First-principles data

r²SCAN predicts that tetragonal CuNbRu2 in No. 123 has a density of states within about 0.2 eV of the Fermi level of 0.931 states/eV per atom and a mean Fermi velocity of 3.390 10⁵ m/s.
GGA-PBEsol gives rhombohedral C2NbTi2 in No. 166 a density of states within about 0.2 eV of the Fermi level of 0.749 states/eV per atom, a Drude plasma energy (mean over directions) of 3.460 eV, a Drude plasma energy (in the basal plane) of 3.399 eV, a Drude plasma energy (along c) of 3.578 eV, a resistivity times mean free path, ρλ (mean over directions) of 11.87 10⁻¹⁶ Ω m² and a resistivity times mean free path, ρλ (in the basal plane) of 11.72 10⁻¹⁶ Ω m².
rVV10+SOC predicts that CoV2S6 in C2/m has a density of states within about 0.2 eV of the Fermi level of 0.449 states/eV per atom, a largest spin moment on one atom of 0.511 μB and a largest orbital moment on one atom, in size of 0.009 μB.
r²SCAN predicts that orthorhombic MoPtRhTa in No. 47 has a density of states within about 0.2 eV of the Fermi level of 0.467 states/eV per atom and a mean Fermi velocity of 6.411 10⁵ m/s.